r2SCAN predicts that the (001) surface of Cu2HgIn2S5 (Cm) has a surface energy per unit area of 0.46 J/m².
r²SCAN+U+rVV10 gives a (100)-oriented surface of CuLiO2 (C2/m) a surface energy per unit area of 0.48 J/m².
r2SCAN predicts that a (10-17)-oriented surface of Cu2Ni3Hf (R3m) (no spin) has a surface energy per unit area of 2.36 J/m².
r2SCAN gives a (001)-oriented surface of Na2N2O5 (C2) a surface energy per unit area of 0.27 J/m².
r2SCAN predicts that the (110) surface of Fe3NiAl4 (P4/mmm) has a surface energy per unit area of 1.96 J/m².
r2SCAN predicts that the (10-1) surface of Mg16ReSb7N24 (Pm) has a surface energy per unit area of 1.29 J/m².
r²SCAN+U gives a (3-2-18)-oriented surface of Ni3BaO7 (R-3) (no spin) a surface energy per unit area of 1.10 J/m².
r2SCAN predicts that a (10-12)-oriented surface of magnesium metaniobate (P-31m) (remark: perhaps lowered by a distortion) has a surface energy per unit area of 0.68 J/m².